Computed values

GGA-PBEsol gives NbCu₂ (100) (No. 139) (film 6.8 angstroms in thickness) a surface energy γ of 2.35 J/m2.
r²SCAN predicts that SrIrIn₂ (001) (No. 63) (film 12.1 angstroms in thickness) has an average nearest-neighbor distance of 2.819 Å, a distance between the top and bottom atomic planes of the slab of 11.00 Å and a separation of the closest pair of atoms of 2.690 Å.
r2SCAN+rVV10 predicts that the (100) surface of NaMg2AlS4 (I-42m) (9.0 Å film) has a conduction band minimum below the vacuum level of 3.68 eV.
r²SCAN predicts that ZrNi₂P₂ (No. 139) has a lattice parameter a of 3.693 Å and a cell parameter along the c axis of 9.434 Å.
r²SCAN gives Ag substituting for Mg (site 2 of 2) in Mg3HgS4 (Pmn21) (1 in 12) a substitutional energy of 4.18 eV.
r²SCAN gives Ge at the Al position (9-fold site) in PdAl₃ (No. 62) (1/24 substitution) a DOS within ~0.4 eV of EF of 0.244 states/eV per atom.
r²SCAN predicts that Ag₂In₃Bi (No. 42) has a theoretical VBM–CBM gap of 0.00 eV.
r2SCAN+D3(BJ) gives a 2D sheet of Ta₂W₂S₇Se (No. 8) (2-layer-thick film) (remark: doubtful) a conduction band minimum below the vacuum level of 5.76 eV.
r²SCAN gives Cd at the Mn position (site 2 of 2) in CaMn₂SnO₆ (No. 146) (1/8 substitution) (remark: doubtful: two programs disagree under PBEsol) a substitutional energy of 1.65 eV.
PET-OMat-S (machine-learned potential) predicts that CoPtNi3Al3 (P4mm) has an enthalpy of formation of -0.52 eV atom⁻¹.
r²SCAN predicts that a slab cut parallel to the (100) plane of Fe₂Co₃Ni₂ (around 8 Å in thickness, indices relative to the ordered structure's axes, outermost Fe exchanged for Cu) has a DOS within ~0.2 eV of EF of 0.811 states/eV per atom, a spin polarisation near the Fermi level of -68.03 % and a largest atomic spin magnetic moment of 2.969 Bohr magnetons.
HSE06 gives La₂In (010) (No. 62) (film 5.5 angstroms in thickness) a work function of 2.86 eV.
HSE06 gives the (100) surface of MgLaRhGe2 (I-4m2) (6.2 Å film) (remark: doubtful: it includes the strain energy of another functional's geometry) a surface energy γ of 1.42 J/m2.
MS1 predicts that a (010) film of Zr2O (about 8 Å thick, with Sn for the outermost Zr) has a theoretical VBM–CBM gap of 0.00 eV.
SevenNet-0 (machine-learned potential) predicts that Cu substituting for Zn in CaMgYZn (F-43m) (1 in 8) has a substitutional energy of 0.54 eV.
HSE06 gives HgSnSe (11-20) (No. 156) (film 10.3 angstroms in thickness) a conduction band minimum below the vacuum level of 3.50 eV.
PET-MAD-S 1.6 (machine-learned potential) gives Mg₂Y₆C (No. 12) (remark: doubtful) an incompressibility of 51 GPa.
HISS predicts that ScInN₂ (11-20) (No. 156) (film 7.1 angstroms in thickness) has a theoretical minimum direct energy gap of 2.616 eV.
v2-sregTM predicts that SbAt₃ (No. 148) has a theoretical minimum direct energy gap of 1.545 eV.
r²SCAN gives neutral antisite Pt on the Mo sublattice (site 1 of 4) in Mo₉Pt₂Ag (No. 10) (24-atom supercell, referenced to the pure elements) a formation energy E_f of -0.73 eV.
r²SCAN gives Ga₃N₂P (11-20) (No. 156) (film 8.5 angstroms in thickness) an E_vac − E_VBM of 5.07 eV.
PBEsol+DMFT gives ZrCoSi (P4/nmm) a maximum dynamically screened moment of a d shell in the paramagnetic state of 0.162 Bohr magnetons, a largest instantaneous d-electron local moment of 1.393 Bohr magnetons and a m*/m_band of 1.168.
AM05 gives GaSn₇Si₆Ge₁₀ (No. 1) (intermediate defect pair) (remark: doubtful: it includes the strain energy of another functional's geometry) a pair interaction energy (negative = attractive) of 0.134 eV.
GGA-PBEsol predicts that the (001) surface of PtCu5 (P2/m) (18.7 Å film) has a DOS within ~0.2 eV of EF of 0.365 states/eV per atom.
LDA predicts that Y₄InSe₃ (No. 139) has a DOS within ~0.2 eV of EF of 0.292 states/eV per atom.
GGA-PBEsol predicts that the (110) surface of BaCd (Pm-3m) (8.8 Å film) has a theoretical VBM–CBM gap of 0.00 eV.
HSE06 gives a neutral missing P atom in B₆PAs₃Sb₂ (No. 156) (calculated in a cell of 48 atoms) (remark: doubtful: the cell, or its vacuum, may be too small for this result) a theoretical width of the largest electronic gap close to EF of 0.882 eV, a theoretical ε(lowest unoccupied) − ε(highest occupied) of 0.882 eV and a largest atomic spin magnetic moment of 0.343 Bohr magnetons.
HSE12s predicts that Nb₃Al₂ (100) (No. 127) (film 13.9 angstroms in thickness) has a work function of 4.19 eV.
PET-OMat-S (machine-learned potential) predicts that Ti₄O₅ (001) (No. 87) (film 8.3 angstroms in thickness) has a surface energy γ of 0.83 J/m2.
HSE06 gives Ru₅AuGa₆ (001) (No. 71) (film 6.4 angstroms in thickness) (remark: doubtful) a DOS within ~0.2 eV of EF of 0.454 states/eV per atom.
GGA-PBEsol gives Sr₅Ca (110) (No. 123) (film 13.1 angstroms in thickness) a surface energy γ of 0.41 J/m2.
r²SCAN gives a neutral missing O atom (next to 2 Fe) in BaLa₄FeCu₄O₁₃ (No. 83) (calculated in a cell of 46 atoms) (remark: doubtful) a net spin magnetisation per cell of 6.777 Bohr magnetons.